the monoclinic Co2GaAs(100) surface (space group P21) (9.3 Å film) was studied in PBE, where its average distance from each atom to its closest neighbor equals 2.324 Å, its z_max − z_min of the slab's atomic positions equals 8.752 Å and its shortest nearest-neighbor distance equals 2.255 Å.
the hexagonal CsLuS2(11-20) surface (space group P63/mmc) (5.9 Å film) was studied in HSE06@PBE, where its ionization potential equals 4.50 eV.